Computed values

When a free-standing (101) film of 8 cation layers cut from polar orthorhombic (Pca21) ZrO2 (polar axis c, with 3 × (O replaced by NH) on each face per 37 Å² cell) is calculated with r²SCAN+rVV10 (remark: not checked against measurements; it may have no barrier to the lower form; only metastable), the mean bond length of NH bound to 3 cations (at the polarization's positive face) is 2.23 Å, the mean Bader charge of NH bound to 3 cations (at the polarization's positive face) is -1.19 e, the mean bond length of NH2 bound to 2 cations (at the polarization's positive face) is 2.35 Å, the mean Bader charge of NH2 bound to 2 cations (at the polarization's positive face) is -0.68 e, the mean bond length of O bound to 2 cations (at the polarization's positive face) is 2.00 Å and the mean Bader charge of O bound to 2 cations (at the polarization's positive face) is -1.26 e.